Calculated properties

Y2TeS (space group R3m) by PET-MAD-S 1.6 (machine-learned potential) (remark: without LO-TO splitting) -> highest-frequency Γ mode without LO–TO splitting 291 cm⁻¹
Ca3Re2O7 (space group I4/mmm) by GGA-PBEsol (remark: without LO-TO splitting) -> highest-frequency Γ mode without LO–TO splitting 793 cm⁻¹